Simulation summary

The complex formed by a Mg-for-Al substitution and a Zr-for-Al substitution in Al1 N1 (charge -1, spin 1/2, about Cs symmetry, nucleus: Al with 4 N at 1.83 to 1.90 Å, 3.13 Å from the atom with the most spin, mean of 2 alike) was studied in HSE, where its quadrupole coupling eQVzz/h of ²⁷Al equals 3.60 MHz, its field-gradient asymmetry η equals 0.55, its net spin on the atom (in its Voronoi cell) equals 0.008 electrons, its net s spin on the atom (in its PAW sphere) equals 0.001 electrons and its net p spin on the atom (in its PAW sphere) equals 0.001 electrons.